First-principles data

crystal	space group	system	functional	remark	result
wurtzite aluminum nitride	-	calcium-silicon pair (Ca_{Al}–Si_{Al}), charge 0, C1 symmetry, local vibrational mode: the only one, mainly a stretch of N-Si	DFT-r2SCAN	may lie within the host's longitudinal optical band	squared amplitude of the normalised mass-weighted eigenvector on one N atom at a distance of 1.71 Å from the defect Si 0.62; proportion of the vibrational mode's kinetic energy localised on the silicon of the defect 0.18
wurtzite gallium nitride	No. 186	arsenic-phosphorus pair (As_{N}–P_{N}), charge +1, C1 symmetry, local vibrational mode: the highest of 3, in a phonon gap	DFT-r2SCAN	-	proportion of the vibrational mode's kinetic energy localised on the phosphorus of the defect 0.76; fraction of the mode's kinetic energy on a Ga atom 2.21 Å from the defect's P atom 0.09; fraction of the mode's kinetic energy on a Ga atom 2.22 Å from the defect's P atom 0.09; polar angle θ of the displacement relative to c (defect P) 36 °